Calculated properties

carbon, two-dimensional structure / RPBE (remark: doubtful) / work function Φ 4.23 eV
BeTiB [P-6m2], (11-20) surface, 8.2 Å film / GGA-PBE / work function Φ 4.27 eV
TiSb2 [I4/mcm], (101) surface, 6.5 Å film / r2SCAN+SOC / work function Φ 4.37 eV
ferrous sulfide, Au_Fe in a sheet, 12.5% Au / GGA-PBE / work function Φ 4.66 eV
orthorhombic HfVO4 [Cmmm], (100) facet, 9.8 Å film / GGA-PBEsol / work function Φ 6.26 eV
vanadium aluminum carbide MAX phase [P63/mmc], (10-10) facet, 12.6 Å film / r²SCAN / work function Φ 3.88 eV
Co3Ag [Pmmn], (100) surface, 4.1 Å film / GGA-PBEsol / work function Φ 4.94 eV
CoFe, (110) surface slab, about 10 Å thick, with Ti for the outermost Fe / r²SCAN (remark: doubtful) / work function Φ 4.34 eV